Simulation summary

formula & symmetry & case & method & remark & result \\
\hline
tetragonal strontium tungstate & - & gap: HSE06, wavelength: 589, thickness: 500 & r2SCAN with independent particles and HSE06's gap, where absorption reaches 1 per μm & - & photon energy at which the absorption coefficient reaches 1 μm⁻¹ 6.23 eV \\
HgPt$_2$S$_3$ & P$\bar{3}$m1, No. 164 & - & r2SCAN meta-GGA & - & E$_{form}$ -0.45 eV atom⁻¹ \\
CaHo$_2$ZrN$_4$ & I$\bar{4}$m2, No. 119 & - & TASK & 4f levels left out & calculated difference between the minimum direct gap and the fundamental gap with the TASK functional 0.00 eV \\
ScV$_2$Al$_4$ & I4/mmm, No. 139 & wavelength: 633, thickness: 10 & PBEsol, from the optical spectrum & - & Drude plasma frequency 3.34 eV \\
ZnHfN2 & P3m1 & - & r2SCAN meta-GGA & - & compression modulus 200 GPa \\
Ga$_2$GeTe & I$\bar{4}$2d, No. 122 & - & r2SCANh & - & E$_{form}$ -0.26 eV atom⁻¹ \\
ErBiO$_3$ & R3c, No. 161 & - & HSE06 hybrid DFT & 4f levels left out & calculated min. direct gap 4.67 eV \\
CuGaSeS & Cc, No. 9 & - & r2SCAN+rVV10 & - & pressure coefficient of the mean refractive index -10.79 10⁻³ per GPa; maximum stress-optic constant C 34.6 per TPa; maximum acousto-optic figure of merit M$_2$ for longitudinal waves 38.87 10⁻¹⁵ s³/kg; max. Brillouin FOM (n⁷p²/ρv) 224.9 10⁻⁹ m² s/kg \\
Ba$_2$AmZrO$_6$ & P4/mmm, No. 123 & - & HSE06 hybrid DFT & - & birefringence Δn (λ = 193 nm, HSE06 bands) 0.019; HSE06 refractive index at 193 nm 2.51 \\
Ba$_3$Zn$_2$P$_4$ & C2/m, No. 12 & temperature: 300 & HSE06 hybrid DFT & - & lattice thermal conductivity (LTC) along the highest-LTC direction, HSE06-BTE, 300 K 2.45 W m⁻¹ K⁻¹; direction-averaged LTC in the isotopically pure limit at 300 K (phonon BTE at the HSE06 level) 1.98 W m⁻¹ K⁻¹; four-phonon scattering fraction for heat-carrying phonons at 300 K (BTE, HSE06) 8.0 %; mean free path above which phonons carry half of the heat at 300 K (Boltzmann transport, HSE06) 26.7 nm; 300 K lattice thermal conductivity (LTC) along a from the Peierls–Boltzmann equation using HSE06 1.76 W m⁻¹ K⁻¹; κ$_{ph}$,b (300 K, HSE06 BTE) 2.45 W m⁻¹ K⁻¹ \\
Sr$_7$In$_3$N$_2$ & Cmmm, No. 65 & - & r2SCAN, with independent particles & - & k$_{film}$(193 nm) 1.12; refractive index n of the film at 193 nm 0.81 \\
Sc$_3$TeI$_7$ & P3m1, No. 156 & - & DD-r2SCANH with spin-orbit coupling & - & DD-r2SCANH minimum direct gap minus fundamental gap 0.01 eV \\